Calculated properties

## elementary step CH$_{3}$CH$_{2}$I* → C$_{2}$H$_{5}$* + I* on F-covered Mo(110) with 10.7 preadsorbed F atoms per nm², simulation cell of 1.12 nm² in the surface plane
rev-vdW-DF2 results
remark: the layer has a lower arrangement that the search missed; the layer rearranges into a higher form than its reference, and a lower one may exist; further bonds break past the saddle
C–I distance in the transition state, breaking bond: 2.99 Å
modulus of the imaginary harmonic frequency of the transition structure on a rigid slab: 80 cm-1
net adsorbate charge at the transition state from Bader analysis: -0.11 e
ZPE correction to the forward barrier: -0.13 eV